{"formula": "La5Si3C", "sg": "P63/mcm, hexagonal", "xc": "DFT (r2SCAN)", "interband part of Im ε(ω) at a photon energy of 0.5 eV": 26, "interband part of Im ε(ω) at a photon energy of 0.75 eV": 22, "interband part of Im ε(ω) at a photon energy of 1 eV": 26, "interband part of Im ε(ω) at a photon energy of 1.25 eV": 20, "interband part of Im ε(ω) at a photon energy of 1.5 eV": 16, "interband part of Im ε(ω) at a photon energy of 2 eV": 17}